Crystal; System; Method; Remark; Zr-91 spin-dipolar hyperfine constant A_dip (A∥ = A_iso + 2A_dip) [MHz]
monoclinic zirconium oxide; C_O-Mg_Zr complex, charge +1, spin 1/2, on the O site with 3 Zr at a mean 2.09 Å, about C1 symmetry, nucleus: Zr with 6 O at 2.02 to 2.33 Å and 1 C at 2.36 Å, 2.36 Å from the atom with the most spin; HSE06; "this charge is never the stable one; the isotropic part lacks core polarization"; -6.78